Formula, Case, Functional, Remark, Result
"MoO2Br2(ads) → MoO2Br(ads) + Br(ads) on Mo3Si(110) (Si termination, Mo precoverage 17.7 nm⁻²)", supercell area of 1.35 nm², harmonic transition-state theory on r2SCAN+rVV10//rev-vdW-DF2, "the same calculation in rev-vdW-DF2 missed its lab check on clean surfaces' barriers; it may split as it lands; may be too fast, as any rise to the separated fragments isn't counted", decadic logarithm of the forward rate coefficient in s⁻¹ at 200 °C 11.8; decadic logarithm of the forward rate coefficient in s⁻¹ at 300 °C 11.9; decadic logarithm of the forward rate coefficient in s⁻¹ at 400 °C 12.0
reaction Ru(Me-amd)2(CO)2* → Ru(Me-amd)2(CO)* + CO* on Ru(0001), "Me-amd: N,N'-dimethylacetamidinate", harmonic transition-state theory on rev-vdW-DF2, "this method missed its lab check on barriers; the barrier may be far too high, as the path may not begin at the reactant's lowest pose", "decadic logarithm of the forward rate coefficient in s⁻¹ at 200 °C 10.2; decadic logarithm of the forward rate coefficient in s⁻¹ at 300 °C 10.6; decadic logarithm of the forward rate coefficient in s⁻¹ at 400 °C 10.9; log10 of the reverse rate coefficient in s⁻¹ per surface site at 300 °C, for unit coverages of the reacting species 7.5"
reaction ZrCp2Cl2* + Al(N(CH3)2)2* → ZrCp2Cl* + Al(N(CH3)2)2Cl* on Al-terminated D023-ZrAl3(110), -, harmonic transition-state theory on optB88-vdW//rev-vdW-DF2, the same calculation in rev-vdW-DF2 missed its lab check on barriers, "log10 of the forward rate constant in s⁻¹ at 200 °C, per site at unit coverages 6.0; log10 of the forward rate constant in s⁻¹ at 300 °C, per site at unit coverages 6.9; log10 of the forward rate constant in s⁻¹ at 400 °C, per site at unit coverages 7.6; log10 of the reverse rate coefficient in s⁻¹ per surface site at 300 °C, for unit coverages of the reacting species 2.3"
elementary step CH3CH2OH* → CH3CH2O* + H* on O-covered Mo(110) with 10.7 preadsorbed O atoms per nm², supercell area of 1.12 nm², harmonic transition-state theory on RPBE//rev-vdW-DF2, the layer has a lower arrangement that the search missed, decadic logarithm of the forward rate coefficient in s⁻¹ at 200 °C 5.8; decadic logarithm of the forward rate coefficient in s⁻¹ at 300 °C 7.0; decadic logarithm of the forward rate coefficient in s⁻¹ at 400 °C 7.9
conversion of adsorbed Cp to adsorbed CHCHCHCHCH on Rh(100), -, harmonic transition-state theory on rev-vdW-DF2, this method missed its lab check on barriers, decadic logarithm of the forward rate coefficient in s⁻¹ at 200 °C 2.1; decadic logarithm of the forward rate coefficient in s⁻¹ at 300 °C 3.9; decadic logarithm of the forward rate coefficient in s⁻¹ at 400 °C 5.2; log10 of the reverse rate constant in s⁻¹ at 300 °C 8.3
HCOOH(ad) → HCOO(ad) + H(ad) on EtCp/Ir(111) (EtCp precoverage 1.9 × 10¹⁴ cm⁻²), supercell area of 1.61 nm², harmonic transition-state theory on r2SCAN+rVV10//rev-vdW-DF2, the same calculation in rev-vdW-DF2 missed its lab check on clean surfaces' barriers, "decadic logarithm of the forward rate coefficient in s⁻¹ at 200 °C 12.2; decadic logarithm of the forward rate coefficient in s⁻¹ at 300 °C 12.0; decadic logarithm of the forward rate coefficient in s⁻¹ at 400 °C 11.9; log10 of the reverse rate coefficient in s⁻¹ per surface site at 300 °C, for unit coverages of the reacting species 6.8"
Si3H8* ⟶ SiH3SiH2* + SiH3* on Ru/Si-terminated RuSi(110) with the CsCl structure and an Si areal density of 14.4 per nm², supercell area of 0.97 nm², harmonic transition-state theory on optB88-vdW//rev-vdW-DF2, the same calculation in rev-vdW-DF2 missed its lab check on clean surfaces' barriers, decadic logarithm of the forward rate coefficient in s⁻¹ at 200 °C -0.7; decadic logarithm of the forward rate coefficient in s⁻¹ at 300 °C 1.5; decadic logarithm of the forward rate coefficient in s⁻¹ at 400 °C 3.0; log10 of the reactive sticking coefficient at 300 °C -9.9
reaction Cu(P(CH3)3)(Cp)* → Cu(cyclo[CCHCHCHCH])(P(CH3)3)* + H* on Al-terminated θ-CuAl2(001) precovered with 6.6 CH3 per nm², supercell area of 1.83 nm², harmonic transition-state theory on RPBE//rev-vdW-DF2, "the surface itself rearranges; the layer rearranges into a higher form than its reference, and a lower one may exist; may be too fast, as any rise to the separated fragments isn't counted; the reactant is unbound in this method, so this means little", decadic logarithm of the forward rate coefficient in s⁻¹ at 200 °C -15.2; decadic logarithm of the forward rate coefficient in s⁻¹ at 300 °C -10.5; decadic logarithm of the forward rate coefficient in s⁻¹ at 400 °C -7.2
reaction Co(tmeda)Cl* + Al(C2H5)3Cl* → Co(tmeda)(C2H5)Cl* + Al(C2H5)2Cl* on Al/Co-terminated CoAl(110), tmeda: tetramethylethylenediamine, harmonic transition-state theory on optB88-vdW//rev-vdW-DF2, "the same calculation in rev-vdW-DF2 missed its lab check on barriers; the program warned about an electronic state; only an estimate, as no saddle converged", "log10 of the forward rate constant in s⁻¹ at 200 °C, per site at unit coverages -7.4; log10 of the forward rate constant in s⁻¹ at 300 °C, per site at unit coverages -3.9; log10 of the forward rate constant in s⁻¹ at 400 °C, per site at unit coverages -1.4; log10 of the reverse rate coefficient in s⁻¹ per surface site at 300 °C, for unit coverages of the reacting species -2.7"
the reaction MoCl4* + H* → MoCl3* + HCl* on Si-terminated tetragonal MoSi2(112) precovered with 7.3 H per nm², 1.24 nm² cell, harmonic transition-state theory on rev-vdW-DF2, "this method missed its lab check on clean surfaces' barriers; the barrier may be too high, as the path starts above the reactants' lowest state; the surface itself rearranges; the layer rearranges into a higher form than its reference, and a lower one may exist; the barrier may be too low, as DFT didn't follow the whole path; only an estimate, as no saddle converged; may be too fast, as any rise to the separated fragments isn't counted", "log10 of the forward rate constant in s⁻¹ at 200 °C, per site at unit coverages -2.0; log10 of the forward rate constant in s⁻¹ at 300 °C, per site at unit coverages 0.8; log10 of the forward rate constant in s⁻¹ at 400 °C, per site at unit coverages 2.7"
reaction Ni(dmap)2* → Ni(dmap)* + dmap* on Ni/Si-terminated NiSi(111) precovered with 3.9 CH3 per nm², "1.54 nm² cell, dmap: 1-dimethylamino-2-propoxide", harmonic transition-state theory on rev-vdW-DF2, "this method missed its lab check on clean surfaces' barriers; a bond is so stretched that an adsorbate may be little more than its pieces; the barrier may be far too high, as the path may not begin at the reactant's lowest pose; the saddle has no imaginary mode on a rigid slab; the layer rearranges into a higher form than its reference, and a lower one may exist; DFT didn't follow the whole path; may be too fast, as any rise to the separated fragments isn't counted", decadic logarithm of the forward rate coefficient in s⁻¹ at 200 °C -10.8; decadic logarithm of the forward rate coefficient in s⁻¹ at 300 °C -6.8; decadic logarithm of the forward rate coefficient in s⁻¹ at 400 °C -4.0
the reaction HF* → F* + H* on Al-terminated Al3Ti(110) precovered with 15.0 F per nm², 1.4 nm² cell, harmonic transition-state theory on r2SCAN+rVV10//rev-vdW-DF2, "the same calculation in rev-vdW-DF2 missed its lab check on clean surfaces' barriers; the surface itself rearranges; the layer rearranges into a lower form than its reference; the layer has a lower arrangement that the search missed; the barrier may be too high, as the path starts above the reactants' lowest state; counts from the reactant's rearranged layer; the top may be too high, as its layer is in a higher form than the reactant's; may include a further rebuilding of the surface; a lower path, on which other bonds change too, may exist; the saddle is mainly another motion than the bond's breaking", decadic logarithm of the forward rate coefficient in s⁻¹ at 200 °C -6.6; decadic logarithm of the forward rate coefficient in s⁻¹ at 300 °C -3.5; decadic logarithm of the forward rate coefficient in s⁻¹ at 400 °C -1.4